| formula | case | functional | remark | infrared intensity per cell, sum of the two in-plane polarizations [km/mol] |
|---|---|---|---|---|
| α-cristobalite SiO2(101) surface with 4.9 single silanol groups per nm² | band of the bend of CH bonded to two C and Hf (the highest in wavenumber of 4 such; 2 modes per cell) at the reacting site after the step O-H* + Hf(MeCp)2Me(OMe) → O-Hf(MeCp)2Me* + MeOH, 1.6 nm² surface cell | PBEsol | not checked against measurements; the product may have lower forms; rough, from few k-points | 4.3 |